When silica (SiO2) [#152] (α-quartz phase, tensile loading in the [0001] direction, remaining stresses relaxed to zero) is calculated with r2SCAN, the length of the most stretched Si–O bond at 40% tensile strain is 1.720 Å, the length of the most stretched Si–O bond at 42.5% tensile strain is 1.738 Å and the length of the most stretched Si–O bond at 45% tensile strain is 1.751 Å.